First-principles data

NiAs-type baria (space group P63/mmc, #194), neutral O vacancy, Ba-rich limit, 36-atom supercell by DFT-PBE => defect formation energy 0.66 eV
SrCsI2Cl (space group Pm, #6) by DFT-PBE (remark: doubtful) => hole effective mass mh* harmonically averaged over directions 1.370 m₀